First-principles data

Formula; Symmetry; System; Method; Remark; Isotropic hyperfine constant a(²⁹Si) [MHz]; Silicon-29 dipolar hyperfine coupling constant (A∥ − A_iso)/2 [MHz]
zinc-blende SiGe; F-43m; H interstitial, an ordered alloy, charge 0, spin 1/2, about C3v symmetry, nucleus: Si with 1 H at 1.58 Å and 4 Ge at 2.39 to 2.75 Å, 2.75 Å from the atom with the most spin; DD-PBE0 on HSE06 geometries; "this charge is never the stable one; probably depends on the cell's size; sensitive to the k-mesh; rough, as it's sensitive to the k-mesh; the isotropic part lacks core polarization"; -5.20; 0.30
diamond cubic Si; Fd-3m; Fe on Si's site, charge +1, spin 3/2, about Cs symmetry, nucleus: Si with 4 Si at 2.36 to 2.37 Å, 5.98 Å from the atom with the most spin, mean of 2 alike; PBEsol on HSE06 geometries; "not fully relaxed; another electronic state than HSE06's; may be spin-contaminated; not a gapped ground state in this method; sensitive to the k-mesh; the isotropic part lacks core polarization"; -0.92; 0.24
4H-SiC; P63mc; As–vacancy defect pair (As_Si–V_C), 4H polytype, charge 0, spin 1/2, on the hexagonal site of Si and the quasi-cubic site of C, about Cs symmetry, nucleus: Si with 3 C at 1.88 Å, with the most spin; HSE; the isotropic part lacks core polarization; -421; -50.7
β-Si3N4; P63/m; B on Si's site next to C on N's site, charge -1, spin 1/2, on the N site with 3 Si at a mean 1.73 Å, about Cs symmetry, nucleus: Si with 4 N at 1.71 to 1.75 Å, 4.1 Å from the atom with the most spin, mean of 2 alike; r2SCAN on HSE06 geometries; the isotropic part lacks core polarization; -2.71; -0.47
α-quartz SiO2; P3221; Au dopant on a Si site, charge 0, spin 1/2, about C1 symmetry, nucleus: Si with 4 O at 1.60 to 1.65 Å, 4.81 Å from the atom with the most spin; PBEsol on HSE06 geometries; the isotropic part lacks core polarization; 9.05; -0.39
Si2N2O; Cmc21; Fe on Si's site, charge -2, spin 2, about C1 symmetry, nucleus: Si with 3 N at 1.64 to 1.75 Å and 1 O at 1.65 Å, 2.97 Å from the atom with the most spin; PBEsol on HSE06 geometries; the isotropic part lacks core polarization; -1.01; -0.45